Computed values

According to r2SCAN+SOC, a neutral vacant Nb site (site 1 of 2) in rhombohedral Hf2Nb2TiC5 [R3m, rhombohedral] (40 atoms per supercell) has an electronic DOS in a window of about ±0.4 eV centered on the Fermi energy of 0.269 states/eV per atom. According to DFT (PBEsol), a Br-on-Se substitution (4-fold site) in hexagonal Ti3Se4 [P63/m, hexagonal] (1-in-16 replacement) has an electronic DOS in a window of about ±0.4 eV centered on the Fermi energy of 0.584 states/eV per atom. At the DFT (PBEsol) level, a Sc-on-Ta substitution in monoclinic ZrTaIr2Si2 [P21/m, monoclinic] (1-in-4 replacement) shows an electronic DOS in a window of about ±0.4 eV centered on the Fermi energy of 0.496 states/eV per atom. At the DFT (PBEsol) level, a Fe-on-Cu substitution (site 3 of 6) in monoclinic AgCu2 [Cm, monoclinic] (1-in-24 replacement) shows an electronic DOS in a window of about ±0.4 eV centered on the Fermi energy of 0.368 states/eV per atom, a spin polarization near EF of -19.25 %, a total spin magnetic moment of the cell of 2.798 μB and a highest spin moment of any atom of 2.801 μB. At the DFT (r2SCAN) level, tetragonal MgScCo4B4 [P4/mmm, tetragonal] shows an electronic DOS in a window of about ±0.4 eV centered on the Fermi energy of 0.387 states/eV per atom. According to r2SCAN+rVV10+SOC, a neutral vacant Ta site (site 2 of 2) in trigonal VTaNbC3 [P3m1, trigonal] (48 atoms per supercell) has an electronic DOS in a window of about ±0.4 eV centered on the Fermi energy of 0.356 states/eV per atom. According to DFT (r2SCAN), Li on a lattice site in hcp elemental silver [P63/mmc, hexagonal] (Li doping level: 2.78%) has an electronic DOS in a window of about ±0.4 eV centered on the Fermi energy of 0.265 states/eV per atom. According to optB88-vdW, monoclinic ZrTaSe2Te2 [C2/m, monoclinic] has an electronic DOS in a window of about ±0.4 eV centered on the Fermi energy of 0.408 states/eV per atom.